Crystal; Space group; Method; Remark; Formation energy per atom [eV per atom]
Rb3KS2; P-4m2; PET-MAD-S 1.6 (machine-learned potential); -; -1.25
Ti2AgGa; Fm-3m, no. 225; r2SCAN+rVV10; -; -0.19
La4SnS3; I4/mmm, no. 139; r²SCAN; -; -2.03
Al2S2Se; Immm, no. 71; HSE06; -; -1.00
In3AlP3As; Pmm2; PBEsol+D3; -; -0.28
Pb4SnTe5; I4/mmm, no. 139; HSE06; -; -0.43
BaZn2Al2; P4/mmm, no. 123; PBEsol; -; -0.22
Sc3SbS3; Cm; HSE06; -; -1.47
Mg6GaSn; P4/mmm, no. 123; SevenNet-l3i5 (machine-learned potential); -; -0.10
HgPbZn3S3Te2; Cm, no. 8; HSE06; -; -0.54
CdHg4Se3Te2; Imm2, no. 44; optB88-vdW; -; -0.26
InGaTe2S; Cm, no. 8; LDA; doubtful: it includes the strain energy of another functional's geometry; -0.33
In3BAl2Sb6; Pmm2; N12; -; 0.13
LiH2I; Pmmn, no. 59; PBEsol+D3(BJ); doubtful: it includes the strain energy of another functional's geometry; -0.73
ordered CdS0.25Te0.75; C2/m, no. 12; PET-OMat-S (machine-learned potential); -; -0.32
ordered Cs0.2Rb0.8I; Immm, no. 71; PBEsol; -; -1.66